DFT results

DFT-r2SCAN run on tetragonal TiPt6Zn [P4/mmm] finished: Zn quadrupolar coupling magnitude = 2.76 MHz, highest zero-field quadrupole resonance frequency of the Zn nuclei = 0.827 MHz